Simulation summary

When TaVMo (space group P4/nmm) is calculated with GGA-PBEsol, the density of states within about 0.2 eV of the Fermi energy is 1.048 states/eV per atom.
When the (100) facet of tetragonal Pt5Cu4 (space group I4/mmm) (t_film = 4.0 Å) is calculated with r²SCAN+SOC, the density of states within about 0.2 eV of the Fermi energy is 0.993 states/eV per atom.
When monoclinic La3Au2Si4 (space group C2/m) is calculated with LDA, the density of states within about 0.2 eV of the Fermi energy is 0.482 states/eV per atom.
When the (001) facet of tetragonal Ti4CrN5 (space group I4/mmm) (t_film = 10.4 Å) is calculated with HSE (remark: not the ground state), the density of states within about 0.2 eV of the Fermi energy is 0.362 states/eV per atom, the spin polarization ratio near the Fermi energy is 6.15 % and the maximum local spin moment is 2.565 μ_B.